DFT results

wet chemical oxidation of the Ge-Si bond in SiGe (cluster model GeH$_{2}$(SiH$_{3}$)-SiH$_{3}$) by aqueous H$_{2}$O$_{2}$, with 1 more explicit water and 1 M etchant, oxidation over multiple steps
functional: ωB97M-V/C-PCM//B3LYP-D4
remark: this method missed its lab check; ωB97M-V's barriers for Ge and SiGe are far above those from measured etch rates
Gibbs energy barrier at 25 °C (largest rise from the reactants or any minimum reached first): 151.4 kJ/mol
log10 of the Eyring rate per bond in s⁻¹ (25 °C, 1 mol/L of etchant): -13.7

Ge(OH)F$_{2}$-OSiH$_{3}$ + F⁻(aq) (Ge–O cleavage, SiGe oxide cluster model), 3 additional explicit water molecules, 1 M etchant, associative pathway, not the lowest path found
functional: ωB97M-V/C-PCM//B3LYP-D4
remark: this method missed its lab check
Gibbs energy barrier at 25 °C (largest rise from the reactants or any minimum reached first): 39.5 kJ/mol